At the r²SCAN level, B2 VRu (space group Pm-3m) shows a mean combined spin moment of each V atom and the polarization it induces of 0.79 μ_B.
According to r²SCAN, NiTi$_{3}$S$_{6}$ (space group R-3, rhombohedral) has a mean combined spin moment of each Ni atom and the polarization it induces of 0.73 μ_B.
According to r²SCAN, infinite-layer CaCuO$_{2}$ (remark: With all its spins parallel, the crystal lies 39 meV per spin above this order in r2SCAN, which is far less than in the model. So its spins don't follow the model, and none of these values can be relied on) has a mean combined spin moment of each Cu atom and the polarization it induces of 0.55 μ_B.
At the r2SCAN+U level, CoV2O6·2H2O (space group Pnma) shows a mean combined spin moment of each Co atom and the polarization it induces of 3 μ_B.
At the r²SCAN level, Ba$_{2}$FeO$_{3}$F (space group P4/nmm, tetragonal) shows a mean combined spin moment of each Fe atom and the polarization it induces of 4.73 μ_B.
At the r²SCAN level, Y3CoBi (space group P21/m) shows a mean combined spin moment of each Co atom and the polarization it induces of 2.24 μ_B.
At the r²SCAN level, AgMg$_{3}$(CO$_{3}$)$_{4}$ (space group C2, monoclinic) shows a mean combined spin moment of each Ag atom and the polarization it induces of 1 μ_B.
According to r²SCAN, Ca3Mn2Cu2As4 (space group P-3m1) has a mean combined spin moment of each Mn atom and the polarization it induces of 4.62 μ_B.